Simulation summary

Calculations on CaLaRu₂Sn₂ (P4mm) with PBEsol yield an enthalpy of formation of -0.47 eV atom⁻¹.

With PBEsol, we obtain for Pb₂Zn₂SSe₃ (R3m) (same cell size and shape as Hg₂Zn₂SSe₃) (remark: without LO-TO splitting) an ω_max(Γ) of 266 cm^-1.

Calculations on ZrPd₃B (Pm3̄m) with HSE06 yield an enthalpy of formation of -0.44 eV atom⁻¹.

Calculations on ordered BeSe₀.₅S₀.₅ (Cmmm) with r2SCAN yield an average volume per atom of 16.5 Å^3/atom.

Calculations on Mg2Cd2Hg2TeS5 (C2) with MACE-MPA-0 (machine-learned potential) yield a min. optical phonon freq. at Γ (imag. as negative) of 12.86 cm^-1.

With rev-vdW-DF2, we obtain for PtSnTe₃S (P3m1) (+1% [112̄0] uniaxial strain, lateral dimensions fixed) a computed VBM–CBM gap of 0.00 eV.

With r2SCAN, we obtain for KLi₂SbS₄ (I4̄2m) an average volume per atom of 24.0 Å^3/atom.

Calculations on Mg2SeTe (P4/mmm) with PBEsol yield a computed lowest direct bandgap of 0.918 eV.